r2SCAN+rVV10 run on ScSI (Pmmn) finished: magnetic moment = 0.00 μB per atom
DFT (r2SCAN) run on AlNaSiO4 (Cc) finished: magnetic moment = 0.00 μB per atom
DFT (r2SCAN) run on Cr2S3 (R-3c) finished: magnetic moment = 1.20 μB per atom
DFT (LDA) run on AlMgSb (I4/mmm) finished: magnetic moment = 0.00 μB per atom
DFT (r2SCAN) run on AlIrSr2 (Amm2) finished: magnetic moment = 0.00 μB per atom
r2SCAN+rVV10 run on NbKSe2 (P63/mmc) finished: magnetic moment = 0.00 μB per atom
r2SCAN+rVV10 run on Tl2SrSnSe3 (R3m) finished: magnetic moment = 0.00 μB per atom
DFT (r2SCAN) run on NiMo3B3 (Cmcm) finished: magnetic moment = 0.00 μB per atom